{"formula": "BiNbO4", "sg": "P-1", "case": "Sc substituting for Nb (site 1 of 2), 1 in 4", "xc": "HSE06", "calculated gap between filled and empty levels [eV]": 1.924}
{"formula": "Ti2Ge (11-20)", "sg": "P63/mmc", "case": "d_slab = 13.4 Å", "xc": "HISS+SOC", "remark": "doubtful: it includes the strain energy of another functional's geometry", "surface energy [J/m²]": 1.96}
{"formula": "HfCo2Ga5", "sg": "I4/mmm", "case": "(100) surface, 3.9 Å film", "xc": "r2SCAN", "work function [eV]": 4.33}
{"formula": "mitrofanovite Pt3Te4", "case": "Lu_{Pt} center (next to 6 Te), 1/21 substitution", "xc": "PET-OMAD-S (machine-learned potential)", "substitution energy [eV]": -0.31}